formula, space group, system, theory, remark, result
Fe2Co3Ni4, C2/m, "Pd substituting for Ni (next to 5 Co, 2 Fe and 5 Ni), 1 in 16", PBEsol, -, lattice constant a 10.60 Å; lattice constant b 3.462 Å; lattice constant c 5.539 Å; mean distance from the doped site to its 12 nearest neighbours 2.521 Å; change in volume per atom 1.286 %
rhombohedral Ga6AlP6As, R3m, "neutral gallium vacancy (V_Ga) (site 3 of 6), 42-atom cell", r2SCAN, -, mean outward shift of the defect site's first shell of neighbours -0.176 Å; largest shift of a host atom 0.307 Å
monoclinic Ac2SiI2, C2/m, -, rev-vdW-DF2, -, lattice constant a 7.992 Å; lattice constant b 4.623 Å; lattice constant c 11.30 Å; density 6.025 g/cm³; mean distance to the nearest neighbour 3.269 Å; mean distance from Si to its 6 nearest neighbours 3.176 Å
monoclinic Ag6Zn6Sn, C2/m, "neutral tin on the zinc site (Sn_Zn) (site 2 of 2), 26-atom cell", PBEsol, -, density of states within about 0.4 eV of the Fermi level 0.244 states/eV per atom
tetragonal Ba2V5O9, P4/mmm, "neutral barium on the vanadium site (Ba_V) (6-fold site), 32-atom cell, from the pure elements", PBEsol, -, defect formation energy 7.13 eV
MgCdZr6, Cmmm, -, HSE06, -, density of states within about 0.4 eV of the Fermi level 0.735 states/eV per atom
tetragonal Sc2CoIn(110) surface, P4/mmm, 4.5 Å film, PBEsol, -, surface energy 1.29 J/m²
rhombohedral Ge3NO4F3, R3, -, HSE06, -, reflectance at 589 nm 8.883 %; refractive index at 589 nm 1.849; extinction coefficient at 589 nm 0.000; refractive index at 193 nm 1.939; extinction coefficient at 193 nm 0.780
tetragonal Zr4NbPd3(110) surface, P4/mmm, 12.0 Å film, LDA, -, density of states within about 0.2 eV of the Fermi level 1.166 states/eV per atom
Ba2AuO2Cl, R-3m, -, AM05, -, volume 25.7 Å³ per atom
ZrVTe4, -, "neutral zirconium vacancy (Vac_Zr) in a sheet, 36-atom cell", HSE06, -, density of states within about 0.4 eV of the Fermi level 0.238 states/eV per atom; spin polarisation near the Fermi level 30.33 %; net spin moment of the cell 8.447 μB; largest spin moment on one atom 1.947 μB
tetragonal Ba2Pd4AuGe3, P-4m2, -, LDA, -, density of states within about 0.4 eV of the Fermi level 0.545 states/eV per atom
VTe2, R3m, -, SevenNet-0 (machine-learned potential), doubtful: it includes the strain energy of another functional's geometry, energy of formation -0.31 eV per atom
orthorhombic Ti4C3O, Cmmm, -, r2SCAN, -, lattice constant a 6.122 Å; lattice constant b 8.618 Å; lattice constant c 3.038 Å
rhombohedral platinum(IV) sulfide, R-3m, "2D slab, 1 layer", HSE06+D3, -, mean electron mass 0.36 electron masses
tetragonal Hf2PdNi3Al2, P-4m2, "neutral nickel on the hafnium site (Ni_Hf), 32-atom cell", LDA, -, density of states within about 0.4 eV of the Fermi level 0.637 states/eV per atom
rhombohedral Sr2RhGa(11-20) surface, R3m, 8.6 Å film, r2SCAN+D3(BJ), doubtful, density of states within about 0.2 eV of the Fermi level 0.593 states/eV per atom
orthorhombic SrPbCa2Zn2S6, Amm2, -, r2SCAN, -, mean distance from Sr to its 6 nearest neighbours 3.058 Å
monoclinic Sc3Ni7P4, C2/m, "neutral nickel vacancy (V_Ni) (site 1 of 4), 28-atom cell", HSEsol, -, density of states within about 0.4 eV of the Fermi level 0.404 states/eV per atom
SrPtSb, P-6m2, -, HSE06, -, calculated band gap 0.00 eV
rhombohedral La2PbI2, R-3m, -, LDA, -, volume 37.9 Å³ per atom
wollastonite-type calcium metagermanate, -, "iron-on-germanium substitution (Fe_Ge) (site 3 of 3), 1 in 6", r2SCAN+rVV10, -, net spin moment of the cell 4 μB; largest spin moment on one atom 2.984 μB
monoclinic MgIn2, Cm, -, PBEsol, -, volume 24.0 Å³ per atom
tetragonal Nb8CuRh7, I4/mmm, middle pair, PBEsol, -, density of states within about 0.4 eV of the Fermi level 0.845 states/eV per atom; interaction energy of the pair (negative for attraction) -0.026 eV